DFT results

B3LYP-D4/C-PCM run on second intermediate in the cleavage of the Ge–O bond of the GeO2 cluster model Ge(OH)3-OGe(OH)3 by HF2⁻ in aqueous solution, 1 further explicit water, etchant at 1 mol/L, associative path; at this point: adduct finished: distance between the central Ge and the leaving O = 2.047 angstrom, new Ge–F bond length = 1.827 angstrom, angle θ between the newly formed bond and the bond to the leaving group (LG) = 179 deg
B3LYP-D4/C-PCM run on first transition state of H2O2-mediated Ge-O bond cleavage in the GeO2 cluster model Ge(OGeH3)(OH)2-OGeH3 in water, keeping the O-O bond of H2O2 intact, 3 further explicit waters, etchant at 1 mol/L, associative path; at this point: Ge-O forms and H transfer finished: distance between the central Ge and the leaving O = 1.798 angstrom, absolute value of the imaginary frequency = 376 1/cm, r(Ge–O, forming) = 2.040 angstrom, angle between the forming bond and the leaving-group bond = 88 deg